At the r2SCAN level, Si-on-Zn substitutional defect near the amorphous HfO<sub>2</sub>/amorphous InGaZn<sub>4</sub>O<sub>7</sub> heterointerface (2.3 Å from interface 1 on the amorphous InGaZn<sub>4</sub>O<sub>7</sub> side) (remark: one site in one model; shallow levels aren't counted) shows an equilibrium charge state over the entire bandgap of amorphous InGaZn<sub>4</sub>O<sub>7</sub> of 2 e.

At the r2SCAN level, Sn-on-Zn substitutional defect near the amorphous Al<sub>2</sub>O<sub>3</sub>/amorphous InGaZn<sub>4</sub>O<sub>7</sub> heterointerface (2.3 Å from interface 1 on the amorphous InGaZn<sub>4</sub>O<sub>7</sub> side) (remark: one site in one model; shallow levels aren't counted) shows an equilibrium charge state over the entire bandgap of amorphous InGaZn<sub>4</sub>O<sub>7</sub> of 2 e.